When H at an interstitial site (Hᵢ) in Al₂SbAs (space group P4̄m2) (ordered alloy) is calculated with r2SCAN+rVV10, the hydrogen Bader net charge at a total defect charge of +1 is -0.42 e and the hydrogen Bader net charge at a total defect charge of -1 is -0.78 e.